Computed values

1. Ge2Pd2PtRh (Pmc21, No. 26): DFT (r2SCAN) field gradient's asymmetry (Rh) 0.87, field gradient Vzz (Pt) -5.15 ×10²¹ V/m², field gradient's asymmetry (Pt) 0.91
2. CrPt9Al2 (P4/mmm): r²SCAN + spin-orbit coupling magnetic anisotropy constant 1.08 MJ/m³, magnetic anisotropy energy 1.2 meV per magnetic atom
3. BiCsF6Na (P-31c, No. 163): DFT (r2SCAN) energy of formation -2.60 eV/atom
4. BaOTeZn (P63mc, No. 186), valence-band holes: r²SCAN + spin-orbit coupling highest power factor over relaxation time (with a coefficient of at least 100 microvolt per K, 900 K) 17 ×10¹⁰ W/(m K² s)